Simulation summary

compound	symmetry	functional	onset energy of strong light absorption (abs. coeff. 10/μm) [eV]	589 nm reflectivity [%]	refractive index at 589 nm	589 nm extinction coefficient	refractive index at 193 nm	193 nm extinction coefficient
InSe	Pnnm	DFT (PBEsol)	1.455	45.52	4.657	1.479	1.454	2.276